Q: What does r²SCAN+rVV10 give for a Li-on-Sb substitution in tetradymite-type Sb2SeTe2 (sublattice concentration 1/14)?
A: The lattice parameter along the a axis is 4.159 angstrom, the cell parameter along the c axis is 30.54 angstrom, the ⟨d⟩ from the doped site to its 6 NNs is 2.930 angstrom and the change in cell volume per atom is -2.189 %.

Q: What does PET-OMat-S (machine-learned potential) give for a Co-on-Pt substitution (site 1 of 4) in Pt2Ag (P3) (sublattice concentration 1/24)?
A: The substitutional energy is 0.44 eV.